Simulation summary

Nb2S (P4/nmm) was studied in rVV10, where its density of states within about 0.2 eV of the Fermi energy equals 0.698 states/eV per atom.